DFT results

compound; space group; system; theory; remark; result; experiment
α-lithium aluminium oxide; -; -; PBEsol; doubtful: it includes the strain energy of another functional's geometry; E_form -2.8 eV per atom; LiAlO2 (phase not stated): formation enthalpy -1188.7 kJ/mol (298 K)
PtK2H4; I4/mmm; -; PBE0@PBE; -; calculated minimum direct energy gap 4.676 eV; -
ordered In0.5Ga0.5Sb; -; (11-20)-oriented film, with a thickness of about 9 Å; PBEsol; -; "lattice parameter along the a axis 7.351 Å; b-axis lattice constant 7.715 Å; mean distance to the closest neighbouring atom 2.682 Å; thickness excluding van der Waals radii 7.543 Å"; -
Se2S; C2; -; PBE+D3(BJ); -; volume per atom 24 Å3/atom; -